thermal ALD of Mo on Mo(110) using CpMo(CO)2(η3-C3H5) followed by CH3OH, doses: 10 Pa for 2 s then 100 Pa for 10 s, with 5 s purges | a mean-field microkinetic model on RPBE//rev-vdW-DF2 (worse than guessing on published processes) (remark: this model missed its lab check; the precursor already loosens a ligand as it lands; the model has no sink for the precursor's carbon, so any that stays limits growth; no growth of Mo, with solid C favoured; that may be false, as this functional puts deposition too far uphill) | net per-cycle Mo growth at 100 °C: 0.00 atoms/nm² | net per-cycle Mo growth at 200 °C: 0.00 atoms/nm² | net per-cycle Mo growth at 300 °C: 0.00 atoms/nm² | net per-cycle Mo growth at 400 °C: 0.00 atoms/nm²